First-principles data

An In atom (bonded to 6 O and 1 H; to 6 O without the defect; 1.98 Å from the defect) at interstitial H (charge -1; as H on metal; nearest metals Zn at 1.8 Å, In at 2.0 Å, Zn at 2.1 Å, Ga at 3.1 Å and Ga at 3.4 Å) in amorphous InGaZnO₄ quenched at 3 K/ps was studied in LAK on r2SCAN geometries (remark: such values missed their lab check, which had only other elements; a learned potential made the glass; usually not the lowest form at this charge; includes a lasting rearrangement of the glass; the sign means little, as η is near 1), where its quadrupole coupling C_Q of ¹¹⁵In equals -141 MHz.